Computed values

| Formula | Symmetry | System | Theory | Remark | Result |
|---|---|---|---|---|---|
| antifluorite Mg2Sn(110) | Fm-3m | - | r2SCAN+rVV10 | - | surface energy 0.8 J m-2 |
| Hf2CSe | P63/mmc | - | DFT-r2SCAN | - | incompressibility 169 GPa |
| AlGeTe | R-3m | - | r2SCAN+rVV10 | - | V/N 28 Å^3/atom |
| MoAs2Te2 | P3m1 | (01-13) surface | DFT-r2SCAN | may be polar | surface energy 0.6 J m-2 |